DFT results

crystal & space group & system & functional & remark & result \\
\hline
FePd3Al4 & P4/mmm & - & SOGGA & - & elastic constant C$_{33}$ 242.9 GPa; elastic constant C$_{44}$ 106.8 GPa; Poisson's ratio (Voigt–Reuss–Hill average) 0.305; speed of sound (longitudinal, polycrystalline) 6.199 km/s; polycrystalline transverse sound velocity 3.284 km/s; elastic-constant Debye temperature T$_{D}$ 461.2 K \\
Sc$_{2}$AgSn intermetallic & No. 225 & at the lattice parameters of Y$_{2}$AgSn & r2SCAN meta-GGA & - & density of states N(E) averaged over approximately E$_{F}$ ± 0.2 eV 1.145 states/eV per atom; average Fermi velocity 2.005 10⁵ m/s \\
Zr3MoCu2 & P4/mmm & - & DFT (PBEsol) & - & ρ$_{0λ}$ within the basal plane 10.28 10⁻¹⁶ Ω m²; ρ × λ parallel to the c axis 15.52 10⁻¹⁶ Ω m²; Poisson's ratio (Voigt–Reuss–Hill average) 0.375; speed of sound (longitudinal, polycrystalline) 4.816 km/s; polycrystalline transverse sound velocity 2.155 km/s; elastic-constant Debye temperature T$_{D}$ 279.8 K \\
Cd5 S1 Te4 & No. 160 & ε_[1$\bar{1}$00] = +0.8%, uniaxial & r2SCAN meta-GGA & - & cell volume per atom 33.2 Å^3/atom \\
Nb4ZnGaC2 & P-6m2 & - & HSEsol & - & density of states N(E) averaged over approximately E$_{F}$ ± 0.2 eV 0.311 states/eV per atom \\
As1 Ga3 N2 & No. 186 & - & HSE06 hybrid DFT & doubtful: it includes the strain energy of another functional's geometry & formation energy from the elements -0.20 eV per atom \\
C1 Si5 & No. 44 & - & DFT (PBEsol) & - & formation energy from the elements 0.12 eV per atom \\
Mo2Ru3Ni & P3m1 & +0.75% shear strain between [11-20] and [1-100] & r2SCAN meta-GGA & without LO-TO splitting & highest optical phonon frequency at Γ 250 cm-1 \\
copper sulfide (Cu$_{2}$S) & No. 12 & - & rVV10 & without LO-TO splitting & highest optical phonon frequency at Γ 253 cm-1 \\
Co$_{4}$Ni intermetallic & No. 71 & - & GAM & - & formation energy from the elements 0.00 eV per atom \\
barium platinum selenide (Ba$_{2}$PtSe) & No. 123 & - & PET-MAD-S 1.6+D3(BJ) (machine-learned potential) & - & cell volume per atom 33.9 Å^3/atom \\
Mg$_{2}$Pt$_{5}$Cu intermetallic & No. 139 & - & DFT (PBEsol) & - & frequency of the lowest Γ-point optical mode (negative values denote imaginary frequencies) 81.32 cm-1; phonon-limited in-plane resistivity ρ$_{ab}$ at 300 K 9.459 micro-ohm cm; ρ$_{c}$ (phonon-limited, 300 K) 10.12 micro-ohm cm; electron-phonon coupling constant λ 0.285; electron mean free path (EMFP) at 300 K 11.27 nm \\